Formula  Symmetry  System  Functional  Ca solution enthalpy [eV]  ΔH_sol(Ca) at saturation [eV]  Ca-induced volume change per dopant atom [Å3]
Ti3SiN  Cmcm, orthorhombic  isolated Ca solute atom  r2SCAN  2.13  2.52  9.9
FeB-type HfB  Pnma  dilute Ca solute  r2SCAN  3.23  3.23  5.6